Calculated properties

crystal	theory	magnetic polarization (J = μ_0M) from r2SCAN [T]
L10 manganese aluminum	r2SCAN	0.00